First-principles data

When LaYNi₂Si₄ in Amm2 is calculated with r2SCAN meta-GGA, the elastic constant (C44) is 84.8 GPa, the elastic constant (C55) is 92.0 GPa and the elastic constant (C66) is 67.2 GPa.

When LiCrMo₂O₈ in P1̄ is calculated with r²SCAN+U, the elastic constant (C45) is -2.9 GPa, the elastic constant (C46) is -4.3 GPa and the elastic constant (C56) is 1.7 GPa.

When AgGaGeTe₄ in I4̄ is calculated with r²SCAN+rVV10, the elastic constant (C16) is -0.4 GPa.

We ran r²SCAN+rVV10 on Zr2Se3S3 in Pm and found that its elastic constant (C46) is 1.6 GPa.

When K₉Sm₃Si₁₂O₃₂F₂ in P1̄ is calculated with r2SCAN meta-GGA, the elastic constant (C24) is 11.5 GPa, the elastic constant (C25) is 1.6 GPa, the elastic constant (C26) is -6.5 GPa, the elastic constant (C34) is 8.9 GPa, the elastic constant (C35) is -8.1 GPa and the elastic constant (C36) is 1.9 GPa.

We ran r²SCAN+rVV10 on C₄H₁₆Fe₃N₄Se₄ in C2/c and found that its elastic constant (C11) is 37.7 GPa, its elastic constant (C12) is 16.5 GPa, its elastic constant (C13) is 18.0 GPa, its elastic constant (C22) is 29.6 GPa, its elastic constant (C23) is 11.1 GPa and its elastic constant (C33) is 47.3 GPa.

We ran r2SCAN meta-GGA on Ba2Zn3Al in Cm and found that its elastic constant (C11) is 46.4 GPa, its elastic constant (C12) is 24.1 GPa, its elastic constant (C13) is 28.1 GPa, its elastic constant (C22) is 67.0 GPa, its elastic constant (C23) is 14.5 GPa and its elastic constant (C33) is 36.3 GPa.

When CeNiB4 in I4/mmm is calculated with r2SCAN meta-GGA, the elastic constant (C11) is 391 GPa, the elastic constant (C12) is 112 GPa, the elastic constant (C13) is 75.1 GPa, the elastic constant (C33) is 473 GPa, the elastic constant (C44) is 143 GPa and the elastic constant (C66) is 166 GPa.

When WPt₁₂In₃ in P4/mmm is calculated with r2SCAN meta-GGA, the elastic constant (C11) is 315 GPa, the elastic constant (C12) is 192 GPa, the elastic constant (C13) is 188 GPa, the elastic constant (C33) is 304 GPa, the elastic constant (C44) is 92.2 GPa and the elastic constant (C66) is 99.0 GPa.

When ScZnInGa in Pmmm is calculated with r2SCAN meta-GGA, the elastic constant (C11) is 152 GPa, the elastic constant (C12) is 47.6 GPa, the elastic constant (C13) is 45.2 GPa, the elastic constant (C22) is 155 GPa, the elastic constant (C23) is 46.3 GPa and the elastic constant (C33) is 145 GPa.

When ZnCoO₃ in C2/c is calculated with r²SCAN+U, the elastic constant (C46) is 3.6 GPa.

When cobalt phosphoselenide (CoPSe) in P2₁/c is calculated with r2SCAN meta-GGA, the elastic constant (C44) is 102 GPa, the elastic constant (C55) is 83.5 GPa, the elastic constant (C66) is 113 GPa, the elastic constant (C15) is 12.5 GPa, the elastic constant (C25) is -5.6 GPa and the elastic constant (C35) is -14.8 GPa.

When K₂CrOF₅ in Cmcm is calculated with r²SCAN+U, the elastic constant (C11) is 31.4 GPa, the elastic constant (C12) is 15.4 GPa, the elastic constant (C13) is 17.1 GPa, the elastic constant (C22) is 32.6 GPa, the elastic constant (C23) is 19.9 GPa and the elastic constant (C33) is 40.5 GPa.

When potassium trichloronickelate(II) (KNiCl₃) in P6₃cm is calculated with r²SCAN+U, the elastic constant (C11) is 34.8 GPa, the elastic constant (C12) is 13.2 GPa, the elastic constant (C13) is 10.6 GPa, the elastic constant (C33) is 53.7 GPa and the elastic constant (C44) is 5.2 GPa.

We ran r2SCAN meta-GGA on Pd₄Pt₂Cu₃ in C2/m and found that its elastic constant (C44) is 59.3 GPa, its elastic constant (C55) is 15.3 GPa, its elastic constant (C66) is 61.9 GPa, its elastic constant (C15) is -13.5 GPa, its elastic constant (C25) is 3.0 GPa and its elastic constant (C35) is -4.7 GPa.

We ran r2SCAN meta-GGA on Y₄MgS₇ in Cm and found that its elastic constant (C44) is 28.7 GPa, its elastic constant (C55) is 32.7 GPa, its elastic constant (C66) is 49.0 GPa, its elastic constant (C15) is -5.1 GPa, its elastic constant (C25) is 1.7 GPa and its elastic constant (C35) is -2.2 GPa.

When calcium wolframate (CaWO₄) in P2/c is calculated with r2SCAN meta-GGA, the elastic constant (C44) is 44.8 GPa, the elastic constant (C55) is 56.9 GPa, the elastic constant (C66) is 30.1 GPa, the elastic constant (C15) is -5.2 GPa, the elastic constant (C25) is -43.3 GPa and the elastic constant (C35) is 9.5 GPa.

When CaAu₃Sn₂ in C2/m is calculated with r2SCAN meta-GGA, the elastic constant (C44) is 14.5 GPa, the elastic constant (C55) is 11.9 GPa, the elastic constant (C66) is 13.4 GPa, the elastic constant (C15) is 3.0 GPa, the elastic constant (C25) is -5.6 GPa and the elastic constant (C35) is 8.5 GPa.

We ran r2SCAN meta-GGA on BaCa₂AgF₈ in P1̄ and found that its elastic constant (C44) is 26.0 GPa, its elastic constant (C55) is 32.9 GPa, its elastic constant (C66) is 21.3 GPa, its elastic constant (C14) is 4.6 GPa, its elastic constant (C15) is -5.2 GPa and its elastic constant (C16) is 8.3 GPa.

We ran r²SCAN+rVV10 on Ba₁₂RhPt₅ in C2/m and found that its elastic constant (C44) is 3.5 GPa, its elastic constant (C55) is 3.4 GPa, its elastic constant (C66) is 12.0 GPa, its elastic constant (C15) is 2.1 GPa, its elastic constant (C25) is -2.2 GPa and its elastic constant (C35) is 0.1 GPa.

When YCuO₃ in Pbcm is calculated with r2SCAN meta-GGA, the elastic constant (C11) is 190 GPa, the elastic constant (C12) is 105 GPa, the elastic constant (C13) is 97.0 GPa, the elastic constant (C22) is 222 GPa, the elastic constant (C23) is 73.9 GPa and the elastic constant (C33) is 378 GPa.

When MnFe4Ga in P-1 is calculated with r2SCAN meta-GGA, the elastic constant (C24) is 3.3 GPa, the elastic constant (C25) is 3.4 GPa, the elastic constant (C26) is 43.5 GPa, the elastic constant (C34) is -4.8 GPa, the elastic constant (C35) is -45.6 GPa and the elastic constant (C36) is -12.9 GPa.

We ran r2SCAN meta-GGA on YZr₂Cu₄Si₄ in Immm and found that its elastic constant (C11) is 255 GPa, its elastic constant (C12) is 102 GPa, its elastic constant (C13) is 77.3 GPa, its elastic constant (C22) is 228 GPa, its elastic constant (C23) is 69.1 GPa and its elastic constant (C33) is 281 GPa.

We ran r²SCAN+rVV10 on La₅InTe₈ in I4̄ and found that its elastic constant (C16) is 4.0 GPa.

When C4H4Li2O6 in P21/c is calculated with r²SCAN+rVV10, the elastic constant (C11) is 63.2 GPa, the elastic constant (C12) is 19.4 GPa, the elastic constant (C13) is 27.7 GPa, the elastic constant (C22) is 107 GPa, the elastic constant (C23) is 29.9 GPa and the elastic constant (C33) is 39.3 GPa.

We ran r2SCAN meta-GGA on TiVC in Pnma and found that its elastic constant (C11) is 386 GPa, its elastic constant (C12) is 95.0 GPa, its elastic constant (C13) is 77.0 GPa, its elastic constant (C22) is 412 GPa, its elastic constant (C23) is 99.0 GPa and its elastic constant (C33) is 352 GPa.

When Sc₆AsSe₅ in C2/m is calculated with r2SCAN meta-GGA, the elastic constant (C46) is 22.7 GPa.

We ran r2SCAN meta-GGA on BiGaTeO₆ in P3̄1c and found that its elastic constant (C11) is 281 GPa, its elastic constant (C12) is 128 GPa, its elastic constant (C13) is 98.8 GPa, its elastic constant (C33) is 186 GPa, its elastic constant (C44) is 76.3 GPa and its elastic constant (C15) is 26.7 GPa.

We ran r²SCAN+rVV10 on C14H8N2O2 in P21/c and found that its elastic constant (C11) is 17.3 GPa, its elastic constant (C12) is 12.4 GPa, its elastic constant (C13) is 7.3 GPa, its elastic constant (C22) is 15.5 GPa, its elastic constant (C23) is 6.8 GPa and its elastic constant (C33) is 26.7 GPa.

When Mg2ZrAl in P4/mmm is calculated with r2SCAN meta-GGA, the elastic constant (C11) is 119 GPa, the elastic constant (C12) is 67.6 GPa, the elastic constant (C13) is 39.7 GPa, the elastic constant (C33) is 134 GPa, the elastic constant (C44) is 66.5 GPa and the elastic constant (C66) is 78.5 GPa.

We ran r2SCAN meta-GGA on Y₂Rh₂Bi in P4/mbm and found that its elastic constant (C11) is 144 GPa, its elastic constant (C12) is 89.4 GPa, its elastic constant (C13) is 82.6 GPa, its elastic constant (C33) is 134 GPa, its elastic constant (C44) is 41.0 GPa and its elastic constant (C66) is 29.5 GPa.

When Cu3TaNbO8 in P1 is calculated with r2SCAN meta-GGA, the elastic constant (C45) is -0.7 GPa, the elastic constant (C46) is -21.1 GPa and the elastic constant (C56) is 6.2 GPa.